According to DFT (PBEsol), a lanthanum-on-praseodymium substitution (La_Pr) in PrNi₂Ge₂ (I4/mmm, no. 139) (1 of 5 replaced) has a lattice parameter a of 4.110 Å, a c of 9.651 Å, an average distance from the dopant site to its 18 nearest neighbors of 3.223 Å and a volume change per atom of 0.921 %.
According to r2SCAN meta-GGA, Ta₂Nb₂Mn (I4/mmm, no. 139) has a lattice parameter a of 3.173 Å, a c of 16.32 Å, a crystal density of 12.18 g/cm^3, an avg. NN distance rNN of 2.731 Å and a minimum interatomic distance of 2.693 Å.
At the r2SCAN meta-GGA level, Ir substituting for Co in Nb3Co (Pm-3n) (1 in 8) shows a lattice parameter a of 5.071 Å, an average distance from the dopant site to its 12 nearest neighbors of 2.858 Å and a volume change per atom of 0.764 %.
According to DFT (PBEsol), Ti3VO6 (Pm) has a lattice parameter a of 4.861 Å, a b lattice parameter of 2.901 Å and a c of 7.628 Å.
At the r2SCAN meta-GGA level, a lanthanum-on-scandium substitution (La_Sc) (site 2 of 4) in Sr₃Sc₄O₉ (R3, no. 146) (1 of 8 replaced) shows a lattice parameter a of 5.749 Å, a c of 23.91 Å, an average distance from the dopant site to its 6 nearest neighbors of 2.395 Å and a volume change per atom of 4.098 %.
At the r2SCAN meta-GGA level, PdTeSe (P2₁/m, no. 11) shows a lattice parameter a of 5.116 Å, a b lattice parameter of 3.924 Å, a c of 6.794 Å, a crystal density of 7.628 g/cm^3, an avg. NN distance rNN of 2.602 Å and a β angle of the conventional unit cell of 92.40 degrees.
At the r2SCAN meta-GGA level, a zirconium-on-titanium substitution (Zr_Ti) in L21 TiCu₂Al (1 of 8 replaced) shows a lattice parameter a of 6.011 Å, an average distance from the dopant site to its 8 nearest neighbors of 2.685 Å and a volume change per atom of 1.503 %.
According to r2SCAN meta-GGA, CoGaGe (P4/nmm) has a lattice parameter a of 3.961 Å, a c of 5.432 Å, a crystal density of 7.845 g/cm^3, an avg. NN distance rNN of 2.457 Å and a minimum interatomic distance of 2.441 Å.
According to r2SCAN meta-GGA, a sulfur-on-bismuth substitution (S_Bi) in LiBaBi (P6₃/mmc, no. 194) (1 of 8 replaced) has a lattice parameter a of 4.940 Å, a c of 9.233 Å and a volume change per atom of -3.268 %.
At the HSE06 hybrid DFT level, a strontium-on-barium substitution (Sr_Ba) in tetragonal Ba₂CoSi₂O₇ (x_Sr = 12.5%) shows a lattice parameter a of 8.213 Å, a c of 5.386 Å, an average distance from the dopant site to its 8 nearest neighbors of 2.710 Å and a volume change per atom of -1.144 %.
At the r2SCAN meta-GGA level, ScTi₂Co₃ (P4/mmm, no. 123) shows a lattice parameter a of 3.027 Å, a c of 9.207 Å, a crystal density of 6.250 g/cm^3, an avg. NN distance rNN of 2.587 Å and a mean interatomic distance between scandium and its 14 nearest neighbouring atoms of 2.884 Å.
According to rVV10, AsOF (P2₁, no. 4) (remark: doubtful) has a lattice parameter a of 4.000 Å.
At the r2SCAN+rVV10 level, Ge₂BiSb₃Te₈ (Cm, no. 8) shows a lattice parameter a of 7.387 Å, a b lattice parameter of 4.267 Å and a c of 28.04 Å.
At the r2SCAN meta-GGA level, a ruthenium-on-iridium substitution (Ru_Ir) in IrO₂ (P4₂/mnm, no. 136) (1 of 8 replaced) shows a lattice parameter a of 4.504 Å, a c of 3.170 Å, an average distance from the dopant site to its 6 nearest neighbors of 1.975 Å and a volume change per atom of -0.394 %.
According to DFT (PBEsol), a gallium-on-molybdenum substitution (Ga_Mo) in A15 Mo₃Ge (Pm3̄n, no. 223) (1 of 24 replaced) has a lattice parameter a of 4.908 Å, an average distance from the dopant site to its 14 nearest neighbors of 2.859 Å and a volume change per atom of 0.236 %.
According to HSE06 hybrid DFT, an arsenic-on-phosphorus substitution (As_P) in KGaPH (P3m1, no. 156) (x_As = 11.1%) has a lattice parameter a of 3.941 Å, a c of 6.053 Å, an average distance from the dopant site to its 3 nearest neighbors of 2.470 Å and a volume change per atom of 0.770 %.
According to r2SCAN+D3(BJ), HfTa2Pt2S10 (P-1) has a lattice parameter a of 3.480 Å, a b lattice parameter of 6.761 Å and a c of 13.27 Å.
At the r2SCAN meta-GGA level, Zr4NiBi2 (I4/mcm) shows a lattice parameter a of 11.22 Å, a c of 5.139 Å, a crystal density of 8.642 g/cm^3, an avg. NN distance rNN of 2.813 Å and a minimum interatomic distance of 2.570 Å.
At the r2SCAN meta-GGA level, I substituting for Cl (next to 5 Ag and 1 Na) in NaAg2Cl3 (I4/mmm) (1 in 15) shows a lattice parameter a of 3.958 Å, a c of 16.93 Å, an average distance from the dopant site to its 6 nearest neighbors of 2.942 Å and a volume change per atom of 2.714 %.
At the r2SCAN meta-GGA level, In₃AlN₂P₂ (Cm, no. 8) shows a lattice parameter a of 6.522 Å, a b lattice parameter of 3.763 Å, a c of 12.59 Å, a crystal density of 5.037 g/cm^3, an avg. NN distance rNN of 2.173 Å and a mean nearest-neighbour distance of In of 2.230 Å.
According to r2SCAN meta-GGA, an indium-on-gallium substitution (In_Ga) in CuGa₄Al (I4/mcm, no. 140) (x_In = 12.5%) has a lattice parameter a of 6.341 Å and an average distance from the dopant site to its 9 nearest neighbors of 2.877 Å.
According to r2SCAN meta-GGA, GaSiTe4 (I-4) has a lattice parameter a of 6.029 Å and a c of 10.74 Å.
At the r2SCAN meta-GGA level, Y₂PdGa₂ (C2/m, no. 12) shows a lattice parameter a of 10.62 Å, a b lattice parameter of 4.315 Å, a c of 10.53 Å and a β angle of the conventional unit cell of 117.3 degrees.
At the r2SCAN meta-GGA level, YAgHfS₄ (Imma, no. 74) shows a lattice parameter a of 7.558 Å, a b lattice parameter of 7.887 Å and a c of 11.01 Å.
At the r2SCAN meta-GGA level, Au3In4 (C2/m) shows a lattice parameter a of 7.594 Å, a b lattice parameter of 4.454 Å and a c of 9.809 Å.
According to r2SCAN meta-GGA, Na substituting for Zr (17-fold site) in Zr5CSb3 (P63/mcm) (1 in 20) has a lattice parameter a of 8.440 Å, a c of 5.891 Å, an average distance from the dopant site to its 2 nearest neighbors of 2.623 Å and a volume change per atom of 0.811 %.
At the r2SCAN meta-GGA level, a germanium-on-palladium substitution (Ge_Pd) in PdAl (P2₁3, no. 198) (1 of 16 replaced) shows a lattice parameter a of 4.883 Å, an average distance from the dopant site to its 13 nearest neighbors of 2.841 Å and a volume change per atom of 1.131 %.
At the r2SCAN meta-GGA level, Rh2PdSn (I4/mmm) shows a lattice parameter a of 4.110 Å and a c of 7.326 Å.
According to DFT (PBEsol), Co₃Ga (Pm3̄m, no. 221) has a lattice parameter a of 3.534 Å, a crystal density of 9.274 g/cm^3, an avg. NN distance rNN of 2.499 Å and a mean interatomic distance between cobalt and its 12 nearest neighbouring atoms of 2.499 Å.
At the r2SCAN meta-GGA level, Cs₂NbBr₂I₄ (C2/m, no. 12) shows a lattice parameter a of 13.74 Å, a b lattice parameter of 8.132 Å, a c of 6.775 Å, a crystal density of 4.535 g/cm^3, an avg. NN distance rNN of 2.947 Å and a β angle of the conventional unit cell of 97.00 degrees.
According to r2SCAN meta-GGA, BaThP2O8 (C2/c) has a lattice parameter a of 12.75 Å, a b lattice parameter of 5.455 Å and a c of 9.557 Å.
According to DFT (PBEsol), an iron-on-copper substitution (Fe_Cu) in CuIn₅ (I4/mcm, no. 140) (1 of 4 replaced) has a lattice parameter a of 7.018 Å, a c of 10.95 Å, an average distance from the dopant site to its 10 nearest neighbors of 2.825 Å and a volume change per atom of -1.427 %.